{"formula": "BaCaAu2", "sg": "P4/mmm", "case": "Zr substituting for Ca, 1 in 8", "xc": "HISS", "density of electronic states g(E) within roughly 0.4 eV on either side of the Fermi level [states/eV per atom]": 0.590}
{"formula": "hexagonal GaMnLa3S7", "sg": "P63, No. 173", "case": "Se(S) (site 1 of 3), 1/14 substitution", "xc": "r²SCAN", "remark": "not the ground state", "unit-cell parameter a [Å]": 10.29, "lattice constant c [Å]": 6.140, "average distance from the dopant site to its nearest neighbor [Å]": 2.333, "change in average atomic volume [%]": 1.301}